Computed values

- gaseous Rh(OAc)3, name: tris(acetato)rhodium: ωB97X-D3(BJ) Rh-O distance (center to ligand) 2.045 Å, smallest O-Rh-O angle 64 degrees, largest O-Rh-O angle 165 degrees
- intermediate of the gas-phase silylation Rh(hfac)(CO)2 + Si2H6 → Rh(SiH3)(CO)2 + SiH3OC(CF3)(CHC(CF3)(O)), singlet, whose only reacting bonds are the old Rh-O and the new Rh-Si; hfac: hexafluoroacetylacetonate: ωB97X-D3(BJ) Rh-O distance (bond that the reaction breaks) 2.08 Å, Rh-O Mayer bond order (bond that the reaction breaks) 0.70, Si-Si distance (bond that the reaction breaks) 3.05 Å, Si-Si Mayer bond order (bond that the reaction breaks) 0.10, Rh-Si distance (bond that the reaction forms) 2.33 Å, Rh-Si Mayer bond order (bond that the reaction forms) 0.90
- gaseous Rh(hfac)(CO)2⁻, doublet, anion of: dicarbonyl(hexafluoroacetylacetonato)rhodium: ωB97X-D3(BJ) Rh-O distance (center to ligand) 2.025 Å, Rh-C distance (center to ligand) 1.848 Å, C-Rh-C angle 92 degrees, smallest C-Rh-O angle 87 degrees, largest C-Rh-O angle 180 degrees, O-Rh-O angle 93 degrees
- gaseous Rh(hfac)(cod)⁺, doublet, cation of: (1,5-cyclooctadiene)(hexafluoroacetylacetonato)rhodium: ωB97X-D3(BJ) Rh-O distance (center to ligand) 2.007 Å, shortest Rh-C distance (center to ligand) 2.197 Å, longest Rh-C distance (center to ligand) 2.213 Å, O-Rh-O angle 91 degrees, O-Rh-cod angle 134 degrees